Calculated properties

compound  symmetry  case  theory  remark  result
Sc3CuO  Cmcm  (110) surface, 9.4 Å film  DFT-PBEsol  -  near-Fermi-level density of states (DOS, window half-width ≈ 0.2 eV) 0.938 states/eV per atom
MgSn2As2  R-3m  (11-20) surface, 6.1 Å film  DFT-PBEsol  -  surface energy σ 0.63 J/m^2
rhombohedral CuInGe$_2$O$_6$  R3  -  vdW-DF  -  near-Fermi-level density of states (DOS, window half-width ≈ 0.4 eV) 0.732 states/eV per atom
tetragonal RuZn$_4$ (110)  I4/m  8.8-Å-thick slab  DFT-PBEsol  -  theoretical E$_{gap}$ 0.00 eV
InGa3P3Sb  P3m1  (11-20) surface, 10.1 Å film  DFT-HSE06  -  CBM depth below vacuum 3.64 eV
B20 ruthenium monosilicide  -  Pt replacing Ru (Pt$_\text{Ru}$), site fraction 1/16  DFT-r2SCAN  doubtful: the moment doesn't fit the electron count, so bands are partly filled on this k-mesh  net spin magnetisation per cell 0.976 μB; maximum atom-resolved spin moment 0.126 μB
cubic chromium(III) nitride  -  Au replacing Cr (Au$_\text{Cr}$), site fraction 1/16  DFT (LDA)  not the ground state  near-Fermi-level density of states (DOS, window half-width ≈ 0.4 eV) 1.040 states/eV per atom; electron spin polarization in an energy window around E$_F$ 51.74 %; net spin magnetisation per cell 33.04 μB; maximum atom-resolved spin moment 2.251 μB
hexagonal Ti$_3$Ni$_3$GeSi$_2$ (10$\bar{1}$0)  P$\bar{6}$2m  5.3-Å-thick slab  HSEsol  -  theoretical E$_{gap}$ 0.00 eV